Calculated properties

amorphous (ZrO2)0.49(SiO2)0.35(HfO2)0.16
functional: r2SCAN+rVV10
remark: a learned potential made the glass
harmonic vibrational heat capacity per unit mass at 100 K: 0.174 J/(g K)
harmonic vibrational heat capacity per unit mass at 150 K: 0.270 J/(g K)
harmonic vibrational heat capacity per unit mass at 200 K: 0.348 J/(g K)
harmonic vibrational heat capacity per unit mass at 250 K: 0.407 J/(g K)
harmonic vibrational heat capacity per unit mass at 300 K: 0.454 J/(g K)
harmonic vibrational heat capacity per unit mass at 400 K: 0.517 J/(g K)

amorphous (In2O3)0.67(Al2O3)0.33
functional: r2SCAN+rVV10
remark: a learned potential made the glass
harmonic vibrational heat capacity per unit mass at 500 K: 0.503 J/(g K)
harmonic vibrational heat capacity per unit mass at 600 K: 0.520 J/(g K)

amorphous (SiO2)0.621(Bi2O3)0.242(HfO2)0.137
functional: r2SCAN+rVV10
remark: a learned potential made the glass
harmonic vibrational heat capacity per unit mass at 500 K: 0.412 J/(g K)
harmonic vibrational heat capacity per unit mass at 600 K: 0.431 J/(g K)

amorphous Si0.8Y0.14Mg0.06O0.748N0.748
functional: r2SCAN+rVV10
remark: a learned potential made the glass
harmonic vibrational heat capacity per unit mass at 500 K: 0.840 J/(g K)
harmonic vibrational heat capacity per unit mass at 600 K: 0.894 J/(g K)

amorphous (ZrO2)0.91(HfO2)0.09
functional: r2SCAN+rVV10
remark: a learned potential made the glass
harmonic vibrational heat capacity per unit mass at 500 K: 0.511 J/(g K)
harmonic vibrational heat capacity per unit mass at 600 K: 0.528 J/(g K)

amorphous (Ga2O3)0.275(In2O3)0.252(SnO2)0.473
functional: r2SCAN+rVV10
remark: a learned potential made the glass
harmonic vibrational heat capacity per unit mass at 100 K: 0.172 J/(g K)
harmonic vibrational heat capacity per unit mass at 150 K: 0.253 J/(g K)
harmonic vibrational heat capacity per unit mass at 200 K: 0.316 J/(g K)
harmonic vibrational heat capacity per unit mass at 250 K: 0.364 J/(g K)
harmonic vibrational heat capacity per unit mass at 300 K: 0.399 J/(g K)
harmonic vibrational heat capacity per unit mass at 400 K: 0.444 J/(g K)

amorphous (SnO2)0.45(ZnO)0.23(GeO2)0.21(SiO2)0.11
functional: r2SCAN+rVV10
remark: a learned potential made the glass
harmonic vibrational heat capacity per unit mass at 500 K: 0.525 J/(g K)
harmonic vibrational heat capacity per unit mass at 600 K: 0.545 J/(g K)

amorphous Ni59Fe17Co6P18
functional: r2SCAN
remark: a learned potential made the glass
harmonic vibrational heat capacity per unit mass at 100 K: 0.247 J/(g K)
harmonic vibrational heat capacity per unit mass at 150 K: 0.335 J/(g K)
harmonic vibrational heat capacity per unit mass at 200 K: 0.382 J/(g K)
harmonic vibrational heat capacity per unit mass at 250 K: 0.409 J/(g K)
harmonic vibrational heat capacity per unit mass at 300 K: 0.426 J/(g K)
harmonic vibrational heat capacity per unit mass at 400 K: 0.443 J/(g K)

amorphous (Ta2O5)0.449(ZrO2)0.391(SiO2)0.087(BaO)0.072
functional: r2SCAN+rVV10
remark: a learned potential made the glass
harmonic vibrational heat capacity per unit mass at 500 K: 0.393 J/(g K)
harmonic vibrational heat capacity per unit mass at 600 K: 0.408 J/(g K)

amorphous (Al2O3)0.385(SiO2)0.462(Y2O3)0.154
functional: r2SCAN+rVV10
remark: a learned potential made the glass
harmonic vibrational heat capacity per unit mass at 500 K: 0.827 J/(g K)
harmonic vibrational heat capacity per unit mass at 600 K: 0.871 J/(g K)

amorphous Ni51Cu30P19
functional: r2SCAN
remark: a learned potential made the glass
harmonic vibrational heat capacity per unit mass at 500 K: 0.439 J/(g K)
harmonic vibrational heat capacity per unit mass at 600 K: 0.444 J/(g K)

amorphous Fe51Ni18Nb11B20
functional: r2SCAN
remark: a learned potential made the glass
harmonic vibrational heat capacity per unit mass at 500 K: 0.455 J/(g K)
harmonic vibrational heat capacity per unit mass at 600 K: 0.463 J/(g K)

amorphous Ti30Mg28Zr23N19
functional: r2SCAN
remark: a learned potential made the glass; some cells are partly ordered
harmonic vibrational heat capacity per unit mass at 500 K: 0.527 J/(g K)
harmonic vibrational heat capacity per unit mass at 600 K: 0.536 J/(g K)

amorphous C49H24Si17N10 at 1.893 g/cm³
functional: r2SCAN+rVV10
remark: a learned potential made the glass
harmonic vibrational heat capacity per unit mass at 500 K: 1.28 J/(g K)
harmonic vibrational heat capacity per unit mass at 600 K: 1.42 J/(g K)

amorphous Fe69P24Mo7
functional: r2SCAN
remark: a learned potential made the glass
harmonic vibrational heat capacity per unit mass at 100 K: 0.239 J/(g K)
harmonic vibrational heat capacity per unit mass at 150 K: 0.329 J/(g K)
harmonic vibrational heat capacity per unit mass at 200 K: 0.379 J/(g K)
harmonic vibrational heat capacity per unit mass at 250 K: 0.408 J/(g K)
harmonic vibrational heat capacity per unit mass at 300 K: 0.426 J/(g K)
harmonic vibrational heat capacity per unit mass at 400 K: 0.445 J/(g K)

amorphous Zr0.48Al0.31Hf0.21O1.144N0.467
functional: r2SCAN+rVV10
remark: a learned potential made the glass
harmonic vibrational heat capacity per unit mass at 500 K: 0.500 J/(g K)
harmonic vibrational heat capacity per unit mass at 600 K: 0.519 J/(g K)

amorphous Sn76Mg19Ga5 oxide
functional: r2SCAN+rVV10
remark: a learned potential made the glass
harmonic vibrational heat capacity per unit mass at 100 K: 0.165 J/(g K)
harmonic vibrational heat capacity per unit mass at 150 K: 0.252 J/(g K)
harmonic vibrational heat capacity per unit mass at 200 K: 0.321 J/(g K)
harmonic vibrational heat capacity per unit mass at 250 K: 0.373 J/(g K)
harmonic vibrational heat capacity per unit mass at 300 K: 0.411 J/(g K)
harmonic vibrational heat capacity per unit mass at 400 K: 0.460 J/(g K)

amorphous Ta65Ni35
functional: r2SCAN
remark: a learned potential made the glass
harmonic vibrational heat capacity per unit mass at 100 K: 0.126 J/(g K)
harmonic vibrational heat capacity per unit mass at 150 K: 0.151 J/(g K)
harmonic vibrational heat capacity per unit mass at 200 K: 0.163 J/(g K)
harmonic vibrational heat capacity per unit mass at 250 K: 0.169 J/(g K)
harmonic vibrational heat capacity per unit mass at 300 K: 0.172 J/(g K)
harmonic vibrational heat capacity per unit mass at 400 K: 0.176 J/(g K)

amorphous Si93Zr7 oxynitride with 62% N
functional: r2SCAN+rVV10
remark: a learned potential made the glass
harmonic vibrational heat capacity per unit mass at 500 K: 0.890 J/(g K)
harmonic vibrational heat capacity per unit mass at 600 K: 0.953 J/(g K)

amorphous Zr50Mo38N12
functional: r2SCAN
remark: a learned potential made the glass; some cells are partly ordered
harmonic vibrational heat capacity per unit mass at 100 K: 0.180 J/(g K)
harmonic vibrational heat capacity per unit mass at 150 K: 0.226 J/(g K)
harmonic vibrational heat capacity per unit mass at 200 K: 0.250 J/(g K)
harmonic vibrational heat capacity per unit mass at 250 K: 0.265 J/(g K)
harmonic vibrational heat capacity per unit mass at 300 K: 0.273 J/(g K)
harmonic vibrational heat capacity per unit mass at 400 K: 0.283 J/(g K)

amorphous Ge20Si50Se30 (at.%)
functional: r2SCAN+rVV10
remark: a learned potential made the glass
harmonic vibrational heat capacity per unit mass at 100 K: 0.234 J/(g K)
harmonic vibrational heat capacity per unit mass at 150 K: 0.311 J/(g K)
harmonic vibrational heat capacity per unit mass at 200 K: 0.362 J/(g K)
harmonic vibrational heat capacity per unit mass at 250 K: 0.395 J/(g K)
harmonic vibrational heat capacity per unit mass at 300 K: 0.416 J/(g K)
harmonic vibrational heat capacity per unit mass at 400 K: 0.440 J/(g K)

amorphous Al0.76Hf0.13Zr0.11O0.861N0.506
functional: r2SCAN+rVV10
remark: a learned potential made the glass
harmonic vibrational heat capacity per unit mass at 100 K: 0.165 J/(g K)
harmonic vibrational heat capacity per unit mass at 150 K: 0.279 J/(g K)
harmonic vibrational heat capacity per unit mass at 200 K: 0.380 J/(g K)
harmonic vibrational heat capacity per unit mass at 250 K: 0.462 J/(g K)
harmonic vibrational heat capacity per unit mass at 300 K: 0.527 J/(g K)
harmonic vibrational heat capacity per unit mass at 400 K: 0.615 J/(g K)

amorphous (ZnO)0.51(SiO2)0.3(WO3)0.19
functional: r2SCAN+rVV10
remark: a learned potential made the glass
harmonic vibrational heat capacity per unit mass at 100 K: 0.209 J/(g K)
harmonic vibrational heat capacity per unit mass at 150 K: 0.296 J/(g K)
harmonic vibrational heat capacity per unit mass at 200 K: 0.363 J/(g K)
harmonic vibrational heat capacity per unit mass at 250 K: 0.415 J/(g K)
harmonic vibrational heat capacity per unit mass at 300 K: 0.456 J/(g K)
harmonic vibrational heat capacity per unit mass at 400 K: 0.514 J/(g K)

amorphous Hf49Zr29Al22 oxide
functional: r2SCAN+rVV10
remark: a learned potential made the glass
harmonic vibrational heat capacity per unit mass at 500 K: 0.423 J/(g K)
harmonic vibrational heat capacity per unit mass at 600 K: 0.439 J/(g K)

amorphous (Ta2O5)0.471(SiO2)0.338(HfO2)0.191
functional: r2SCAN+rVV10
remark: a learned potential made the glass
harmonic vibrational heat capacity per unit mass at 500 K: 0.389 J/(g K)
harmonic vibrational heat capacity per unit mass at 600 K: 0.405 J/(g K)

amorphous Zr53Al36Ta11 oxide
functional: r2SCAN+rVV10
remark: a learned potential made the glass
harmonic vibrational heat capacity per unit mass at 500 K: 0.578 J/(g K)
harmonic vibrational heat capacity per unit mass at 600 K: 0.601 J/(g K)

amorphous (SiO2)0.795(B2O3)0.205
functional: r2SCAN+rVV10
remark: a learned potential made the glass
harmonic vibrational heat capacity per unit mass at 100 K: 0.286 J/(g K)
harmonic vibrational heat capacity per unit mass at 150 K: 0.435 J/(g K)
harmonic vibrational heat capacity per unit mass at 200 K: 0.564 J/(g K)
harmonic vibrational heat capacity per unit mass at 250 K: 0.675 J/(g K)
harmonic vibrational heat capacity per unit mass at 300 K: 0.771 J/(g K)
harmonic vibrational heat capacity per unit mass at 400 K: 0.924 J/(g K)

amorphous Ag21Sb7S72
functional: r2SCAN+rVV10
remark: a learned potential made the glass
harmonic vibrational heat capacity per unit mass at 500 K: 0.443 J/(g K)
harmonic vibrational heat capacity per unit mass at 600 K: 0.448 J/(g K)

amorphous Ge31Sb33S36
functional: r2SCAN+rVV10
remark: a learned potential made the glass
harmonic vibrational heat capacity per unit mass at 500 K: 0.327 J/(g K)
harmonic vibrational heat capacity per unit mass at 600 K: 0.330 J/(g K)

amorphous (HfO2)0.416(La2O3)0.195(SiO2)0.286(Al2O3)0.104
functional: r2SCAN+rVV10
remark: a learned potential made the glass
harmonic vibrational heat capacity per unit mass at 100 K: 0.156 J/(g K)
harmonic vibrational heat capacity per unit mass at 150 K: 0.229 J/(g K)
harmonic vibrational heat capacity per unit mass at 200 K: 0.287 J/(g K)
harmonic vibrational heat capacity per unit mass at 250 K: 0.331 J/(g K)
harmonic vibrational heat capacity per unit mass at 300 K: 0.365 J/(g K)
harmonic vibrational heat capacity per unit mass at 400 K: 0.410 J/(g K)

amorphous (Al2O3)0.234(La2O3)0.226(SiO2)0.365(ZrO2)0.175
functional: r2SCAN+rVV10
remark: a learned potential made the glass
harmonic vibrational heat capacity per unit mass at 100 K: 0.197 J/(g K)
harmonic vibrational heat capacity per unit mass at 150 K: 0.296 J/(g K)
harmonic vibrational heat capacity per unit mass at 200 K: 0.375 J/(g K)
harmonic vibrational heat capacity per unit mass at 250 K: 0.437 J/(g K)
harmonic vibrational heat capacity per unit mass at 300 K: 0.485 J/(g K)
harmonic vibrational heat capacity per unit mass at 400 K: 0.552 J/(g K)

amorphous Hf0.8Lu0.2O0.76N0.76
functional: r2SCAN+rVV10
remark: a learned potential made the glass
harmonic vibrational heat capacity per unit mass at 100 K: 0.110 J/(g K)
harmonic vibrational heat capacity per unit mass at 150 K: 0.156 J/(g K)
harmonic vibrational heat capacity per unit mass at 200 K: 0.193 J/(g K)
harmonic vibrational heat capacity per unit mass at 250 K: 0.220 J/(g K)
harmonic vibrational heat capacity per unit mass at 300 K: 0.240 J/(g K)
harmonic vibrational heat capacity per unit mass at 400 K: 0.266 J/(g K)